First-principles data

formula, space group, case, theory, remark, electron effective mass [m_0], observed
ordered Ga0.75Al0.25P0.25As0.75, Amm2, -, GLLB-SC, -, 0.08, -
Sr2ScNbO6, Pmm2, cell parameters taken from Ba2ScNbO6, DFT-PBEsol, -, 1.40, -
Zn4InGaO7, P63/mmc, "(0001) in-plane biaxial strain of +2.4%, no out-of-plane cell relaxation", DFT-PBE, -, 0.15, -
PbTiO2S, P4mm, at 5 GPa, DFT (r2SCAN), doubtful, 0.88, -
Cu2HgBr4, I-42m, -, GFN1-xTB (tight binding), -, 0.39, -
TiSi3C4, P3m1, -, GFN1-xTB (tight binding), -, 1.78, -
ordered Ga0.5Al0.5Sb, R3m, -, WC, -, 0.03, -
ordered Mg0.5Zn0.5Te, P3m1, (0001)-plane biaxial strain: +1.2%, PBE+D3, -, 0.12, -
ordered W0.25Mo0.75Se0.5Te1.5, P3m1, (0001)-plane biaxial strain: +1.2%, r2SCAN+rVV10, doubtful: the gap is so narrow that the bands may be inverted, 0.73, -
ordered In0.375Al0.625N, Cm, -, DFT-PBE, -, 0.23, -
ordered Hf0.75Ti0.25O2, Pmm2, -, DFT-PBEsol, doubtful, 3.33, -
tin dioxide, P213, -, DFT (LDA), -, 0.39, SnO2 (P42/mnm): electron mass 0.3 m_e (density-of-states)
ordered Ba0.5Sr0.5ZrO3, Fm-3m, -, DFT-PBEsol, -, 0.48, -
ordered GeTe0.5Se0.5, Pmc21, -, rVV10, -, 0.21, -
CdPbSSe, P3m1, -, DFT-PBE, -, 0.23, -
La2PbTiO6, R-3, -, DFT-PBEsol, doubtful, 2.69, -